Simulation summary

We ran r²SCAN on Hf<sub>6</sub>TaSn (Pm-3) and found that its plasma energy ħω_p is 3.25 eV, its √⟨v_F²⟩ is 2.78 ×10⁵ m/s and its ρ<sub>0λ</sub> product is 13.9 ×10⁻¹⁶ Ω m².

When Ba<sub>6</sub>Pd<sub>2</sub>PtAu (R3) is calculated with r²SCAN, the plasma energy ħω_p is 2.05 eV, the √⟨v_F²⟩ is 3.10 ×10⁵ m/s, the ρ<sub>0λ</sub> product is 41.1 ×10⁻¹⁶ Ω m², the smallest principal plasma frequency is 1.92 eV, the max. plasma freq. is 2.27 eV and the resistivity × MFP along the best axis is 36.0 ×10⁻¹⁶ Ω m².

When Sr<sub>2</sub>TiIrO<sub>6</sub> (Fm-3m) is calculated with r²SCAN, the plasma energy ħω_p is 2.38 eV, the √⟨v_F²⟩ is 3.21 ×10⁵ m/s, the ρ<sub>0λ</sub> product is 28.8 ×10⁻¹⁶ Ω m² and the transport spin polarization P<sub>t</sub> is -100 %.

When Hf<sub>4</sub>WIn<sub>3</sub> (P4/mmm) is calculated with r²SCAN, the plasma energy ħω_p is 3.54 eV, the √⟨v_F²⟩ is 3.59 ×10⁵ m/s, the ρ<sub>0λ</sub> product is 17.4 ×10⁻¹⁶ Ω m², the smallest principal plasma frequency is 1.28 eV, the max. plasma freq. is 4.24 eV and the resistivity × MFP along the best axis is 12.3 ×10⁻¹⁶ Ω m².

We ran r²SCAN on Zr<sub>2</sub>MoPt (P4/mmm) and found that its plasma energy ħω_p is 4.59 eV, its √⟨v_F²⟩ is 4.84 ×10⁵ m/s, its ρ<sub>0λ</sub> product is 13.3 ×10⁻¹⁶ Ω m², its smallest principal plasma frequency is 4.27 eV, its max. plasma freq. is 4.74 eV and its resistivity × MFP along the best axis is 12.0 ×10⁻¹⁶ Ω m².

We ran r²SCAN on Ti<sub>8</sub>ZnBi<sub>2</sub> (C2/m) and found that its plasma energy ħω_p is 1.06 eV, its √⟨v_F²⟩ is 1.28 ×10⁵ m/s, its ρ<sub>0λ</sub> product is 59.3 ×10⁻¹⁶ Ω m², its smallest principal plasma frequency is 0.97 eV, its max. plasma freq. is 1.14 eV and its resistivity × MFP along the best axis is 52.2 ×10⁻¹⁶ Ω m².

We ran r²SCAN on Na<sub>3</sub>CuAs<sub>3</sub> (C2/m) and found that its plasma energy ħω_p is 2.61 eV, its √⟨v_F²⟩ is 4.69 ×10⁵ m/s, its ρ<sub>0λ</sub> product is 34.5 ×10⁻¹⁶ Ω m², its smallest principal plasma frequency is 1.89 eV, its max. plasma freq. is 3.39 eV and its resistivity × MFP along the best axis is 21.0 ×10⁻¹⁶ Ω m².

When YIrP (I41md) is calculated with r²SCAN, the plasma energy ħω_p is 3.85 eV, the √⟨v_F²⟩ is 4.87 ×10⁵ m/s, the ρ<sub>0λ</sub> product is 16.6 ×10⁻¹⁶ Ω m², the smallest principal plasma frequency is 3.03 eV, the max. plasma freq. is 4.20 eV and the resistivity × MFP along the best axis is 13.8 ×10⁻¹⁶ Ω m².

We ran r2SCAN+rVV10 on SrLaPd (Cmcm) and found that its plasma energy ħω_p is 3.33 eV, its √⟨v_F²⟩ is 3.95 ×10⁵ m/s, its ρ<sub>0λ</sub> product is 18.7 ×10⁻¹⁶ Ω m², its smallest principal plasma frequency is 2.49 eV, its max. plasma freq. is 4.19 eV and its resistivity × MFP along the best axis is 12.2 ×10⁻¹⁶ Ω m².

We ran r²SCAN on AgIn<sub>5</sub>Sn (C2/c) and found that its plasma energy ħω_p is 5.99 eV, its √⟨v_F²⟩ is 9.01 ×10⁵ m/s, its ρ<sub>0λ</sub> product is 13.2 ×10⁻¹⁶ Ω m², its smallest principal plasma frequency is 5.47 eV, its max. plasma freq. is 6.27 eV and its resistivity × MFP along the best axis is 12.4 ×10⁻¹⁶ Ω m².

When NdYbSe<sub>3</sub> (Cmcm) is calculated with r2SCAN+rVV10, the plasma energy ħω_p is 0.61 eV, the √⟨v_F²⟩ is 1.32 ×10⁵ m/s, the ρ<sub>0λ</sub> product is 250 ×10⁻¹⁶ Ω m², the smallest principal plasma frequency is 0.46 eV, the max. plasma freq. is 0.75 eV and the resistivity × MFP along the best axis is 193 ×10⁻¹⁶ Ω m².

We ran r²SCAN on La2MgIr3Ge4 (P-4m2) and found that its plasma energy ħω_p is 3.74 eV, its √⟨v_F²⟩ is 4.40 ×10⁵ m/s, its ρ<sub>0λ</sub> product is 16.5 ×10⁻¹⁶ Ω m², its smallest principal plasma frequency is 2.01 eV, its max. plasma freq. is 4.36 eV and its resistivity × MFP along the best axis is 12.6 ×10⁻¹⁶ Ω m².

When Sc<sub>2</sub>Ni<sub>17</sub> (R-3m) is calculated with r²SCAN, the plasma energy ħω_p is 3.32 eV, the √⟨v_F²⟩ is 2.11 ×10⁵ m/s, the ρ<sub>0λ</sub> product is 13.5 ×10⁻¹⁶ Ω m², the smallest principal plasma frequency is 3.23 eV, the max. plasma freq. is 3.49 eV and the resistivity × MFP along the best axis is 12.2 ×10⁻¹⁶ Ω m².

We ran r²SCAN on V<sub>2</sub>FeNi<sub>6</sub> (C2/m) and found that its plasma energy ħω_p is 2.99 eV, its √⟨v_F²⟩ is 2.18 ×10⁵ m/s, its ρ<sub>0λ</sub> product is 13.7 ×10⁻¹⁶ Ω m², its smallest principal plasma frequency is 2.45 eV, its max. plasma freq. is 3.27 eV and its resistivity × MFP along the best axis is 11.9 ×10⁻¹⁶ Ω m².

When BaMgAuAl<sub>2</sub> (Imm2) is calculated with r²SCAN, the plasma energy ħω_p is 4.32 eV, the √⟨v_F²⟩ is 5.76 ×10⁵ m/s, the ρ<sub>0λ</sub> product is 17.1 ×10⁻¹⁶ Ω m², the smallest principal plasma frequency is 3.98 eV, the max. plasma freq. is 4.67 eV and the resistivity × MFP along the best axis is 16.0 ×10⁻¹⁶ Ω m².

We ran r²SCAN on MgIn<sub>5</sub> (P-6m2) and found that its plasma energy ħω_p is 8.32 eV, its √⟨v_F²⟩ is 12.3 ×10⁵ m/s, its ρ<sub>0λ</sub> product is 9.16 ×10⁻¹⁶ Ω m², its smallest principal plasma frequency is 7.98 eV, its max. plasma freq. is 8.49 eV and its resistivity × MFP along the best axis is 8.94 ×10⁻¹⁶ Ω m².

We ran r2SCAN+rVV10 on La<sub>4</sub>BiSb<sub>2</sub> (I-42d) and found that its plasma energy ħω_p is 1.66 eV, its √⟨v_F²⟩ is 1.78 ×10⁵ m/s, its ρ<sub>0λ</sub> product is 34.4 ×10⁻¹⁶ Ω m², its smallest principal plasma frequency is 1.58 eV, its max. plasma freq. is 1.82 eV and its resistivity × MFP along the best axis is 29.0 ×10⁻¹⁶ Ω m².

We ran r2SCAN+rVV10 on NiPt<sub>2</sub>Te<sub>6</sub> (C2/m) and found that its plasma energy ħω_p is 2.85 eV, its √⟨v_F²⟩ is 5.14 ×10⁵ m/s, its ρ<sub>0λ</sub> product is 32.6 ×10⁻¹⁶ Ω m², its smallest principal plasma frequency is 2.54 eV, its max. plasma freq. is 3.11 eV and its resistivity × MFP along the best axis is 28.9 ×10⁻¹⁶ Ω m².

When Ta2NbRu (P4/mmm) is calculated with r²SCAN, the plasma energy ħω_p is 5.45 eV, the √⟨v_F²⟩ is 6.98 ×10⁵ m/s, the ρ<sub>0λ</sub> product is 12.3 ×10⁻¹⁶ Ω m², the smallest principal plasma frequency is 4.51 eV, the max. plasma freq. is 5.87 eV and the resistivity × MFP along the best axis is 10.7 ×10⁻¹⁶ Ω m².

We ran r²SCAN on TbRuGa<sub>3</sub> (Pm-3m) and found that its plasma energy ħω_p is 3.46 eV, its √⟨v_F²⟩ is 4.77 ×10⁵ m/s and its ρ<sub>0λ</sub> product is 21.2 ×10⁻¹⁶ Ω m².

When SrGaBi<sub>2</sub> (P4/nmm) is calculated with r2SCAN+rVV10, the plasma energy ħω_p is 5.44 eV, the √⟨v_F²⟩ is 11.0 ×10⁵ m/s, the ρ<sub>0λ</sub> product is 19.5 ×10⁻¹⁶ Ω m², the smallest principal plasma frequency is 0.57 eV, the max. plasma freq. is 6.65 eV and the resistivity × MFP along the best axis is 13.0 ×10⁻¹⁶ Ω m².

We ran r²SCAN on β-Zr (Im-3m) and found that its plasma energy ħω_p is 6.30 eV, its √⟨v_F²⟩ is 4.49 ×10⁵ m/s and its ρ<sub>0λ</sub> product is 5.81 ×10⁻¹⁶ Ω m².

When Y<sub>2</sub>Pt<sub>4</sub>GaSn<sub>3</sub> (P-4m2) is calculated with r²SCAN, the plasma energy ħω_p is 4.68 eV, the √⟨v_F²⟩ is 6.01 ×10⁵ m/s, the ρ<sub>0λ</sub> product is 14.1 ×10⁻¹⁶ Ω m², the smallest principal plasma frequency is 3.41 eV, the max. plasma freq. is 5.20 eV and the resistivity × MFP along the best axis is 11.5 ×10⁻¹⁶ Ω m².

When Hf<sub>2</sub>Te<sub>3</sub> (C2/m) is calculated with r2SCAN+rVV10, the plasma energy ħω_p is 1.37 eV, the √⟨v_F²⟩ is 2.22 ×10⁵ m/s, the ρ<sub>0λ</sub> product is 63.7 ×10⁻¹⁶ Ω m², the smallest principal plasma frequency is 1.05 eV, the max. plasma freq. is 1.55 eV and the resistivity × MFP along the best axis is 52.3 ×10⁻¹⁶ Ω m².

We ran r²SCAN on ScNiRh<sub>4</sub>In<sub>2</sub> (P4/mmm) and found that its plasma energy ħω_p is 1.31 eV, its √⟨v_F²⟩ is 2.27 ×10⁵ m/s, its ρ<sub>0λ</sub> product is 74.4 ×10⁻¹⁶ Ω m², its smallest principal plasma frequency is 1.29 eV, its max. plasma freq. is 1.32 eV and its resistivity × MFP along the best axis is 73.1 ×10⁻¹⁶ Ω m².

We ran r²SCAN on ScFeAl<sub>4</sub> (Pmma) and found that its plasma energy ħω_p is 2.46 eV, its √⟨v_F²⟩ is 3.23 ×10⁵ m/s, its ρ<sub>0λ</sub> product is 28.4 ×10⁻¹⁶ Ω m², its smallest principal plasma frequency is 2.22 eV, its max. plasma freq. is 2.80 eV and its resistivity × MFP along the best axis is 21.8 ×10⁻¹⁶ Ω m².

When Heusler Pd2MnAl (Fm-3m) is calculated with r²SCAN, the plasma energy ħω_p is 7.38 eV, the √⟨v_F²⟩ is 8.63 ×10⁵ m/s, the ρ<sub>0λ</sub> product is 8.07 ×10⁻¹⁶ Ω m² and the transport spin polarization P<sub>t</sub> is 26 %.

When PtAuInTe<sub>3</sub> (Cmcm) is calculated with r2SCAN+rVV10, the plasma energy ħω_p is 3.95 eV, the √⟨v_F²⟩ is 6.90 ×10⁵ m/s, the ρ<sub>0λ</sub> product is 23.8 ×10⁻¹⁶ Ω m², the smallest principal plasma frequency is 3.52 eV, the max. plasma freq. is 4.47 eV and the resistivity × MFP along the best axis is 22.4 ×10⁻¹⁶ Ω m².

We ran r²SCAN on Ca<sub>2</sub>Cu<sub>4</sub>SnSb<sub>3</sub> (P-4m2) and found that its plasma energy ħω_p is 4.05 eV, its √⟨v_F²⟩ is 7.12 ×10⁵ m/s, its ρ<sub>0λ</sub> product is 23.1 ×10⁻¹⁶ Ω m², its smallest principal plasma frequency is 1.89 eV, its max. plasma freq. is 4.77 eV and its resistivity × MFP along the best axis is 17.2 ×10⁻¹⁶ Ω m².

When Ca2AgZn (Amm2) is calculated with r²SCAN, the plasma energy ħω_p is 4.74 eV, the √⟨v_F²⟩ is 6.03 ×10⁵ m/s, the ρ<sub>0λ</sub> product is 14.6 ×10⁻¹⁶ Ω m², the smallest principal plasma frequency is 3.94 eV, the max. plasma freq. is 5.58 eV and the resistivity × MFP along the best axis is 11.1 ×10⁻¹⁶ Ω m².

When Y<sub>3</sub>Cu<sub>2</sub>Ga (P-3m1) is calculated with r²SCAN, the plasma energy ħω_p is 2.55 eV, the √⟨v_F²⟩ is 3.21 ×10⁵ m/s, the ρ<sub>0λ</sub> product is 27.1 ×10⁻¹⁶ Ω m², the smallest principal plasma frequency is 2.45 eV, the max. plasma freq. is 2.60 eV and the resistivity × MFP along the best axis is 25.8 ×10⁻¹⁶ Ω m².

We ran r²SCAN on NbNiIn (I4mm) and found that its plasma energy ħω_p is 4.22 eV, its √⟨v_F²⟩ is 3.70 ×10⁵ m/s, its ρ<sub>0λ</sub> product is 11.7 ×10⁻¹⁶ Ω m², its smallest principal plasma frequency is 4.14 eV, its max. plasma freq. is 4.37 eV and its resistivity × MFP along the best axis is 11.2 ×10⁻¹⁶ Ω m².